First-principles data

formula	symmetry	system	experiment	functional	remark	result
m-GaTe	-	-	band gap = 1.8 eV (layered, 0 K)	HSEsol	-	theoretical smallest direct gap 1.570 eV
Hf3 N6 Na2 Zr1	Cm	-	-	DFT (PBEsol)	-	transverse speed of sound in a polycrystal 3.288 km/s; elastic Debye temperature 467.5 K
Ag1 Au1 In1 Y1	I$\bar{4}$m2	-	-	DFT-LDA	-	theoretical band gap 0.00 eV
L12 Pt3Ag	Pm-3m	+2.4% biaxial strain in the (001) plane	-	DFT (PBEsol)	without LO-TO splitting	highest zone-center phonon frequency 204 cm-1